According to DFT-r2SCAN, the 12 O atoms (those within 4 Å of the defect) at an O vacancy (charge 0; the missing O was bonded to 1 In and 3 Zn; nearest metals Zn at 1.5 Å, Zn at 1.7 Å, Zn at 1.8 Å, In at 2.8 Å and In at 2.9 Å) in amorphous In-Zn oxide (In:Zn = 1:2) (remark: not checked against measurements; a learned potential made the glass) has a mean initial-state O 1s binding-energy shift (relative to the same atoms without the defect) of -0.01 eV.